First-principles data

We ran MACE-MPA-0 (machine-learned potential) on monoclinic TiTaO₄ (P2₁/c) and found that its bulk modulus K is 191 GPa.
When a (110) slab of cubic MgIrCoAl (F4̄3m) (4.2 Å film) is calculated with HSE, the total magnetic moment per atom is 0.50 μB/atom.
When a (100) slab of orthorhombic In₄GaAs₂Sb₃ (Imm2) (6.7 Å film) is calculated with PET-OMat-S (machine-learned potential), the surface energy per unit area is 0.39 J/m^2.
We ran r2SCAN+D3(BJ)-ATM+SOC on a (010) slab of monoclinic Rb₂H₂Te (C2/c) (5.9 Å film) (remark: doubtful: it includes the strain energy of another functional's geometry) and found that its surface energy per unit area is 0.23 J/m^2.